First-principles data

With transition-state theory on rev-vdW-DF2//r2SCAN+rVV10, we obtain for the reaction [C4H9O3P]H* + HfCl4 → [C4H9O3P]HfCl3* + HCl at a full inhibitor layer of butylphosphonic acid (bound by BuPO3H2 + OH* → PC4H10O3* + H2O; 3.4 per nm²) on amorphous SiO2 with 4.1 OH per nm² (1.45 nm² cell, gas at 10 Pa) (remark: not checked against measurements; a chelated product may be lower; an unconfirmed saddle; one patch of a glass that a learned potential made; the separated products may be too high; the slab has a lower form; with estimated vibrations) a log10(r$_{net}$ / s⁻¹) per site at 150 °C, competing reactions neglected of 3.4, a log10(r$_{net}$ / s⁻¹) per site at 250 °C, competing reactions neglected of 4.1 and a log10(r$_{net}$ / s⁻¹) per site at 350 °C, competing reactions neglected of 4.1.